Ni6Ga2In (space group C2/m, monoclinic); r2SCAN meta-GGA; ⟨d⟩ from the In site to its 10 NNs: 2.576 Å
VZnCd2In3 (space group C2/m, monoclinic); DFT (PBEsol); ⟨d⟩ from the In site to its 10 NNs: 2.936 Å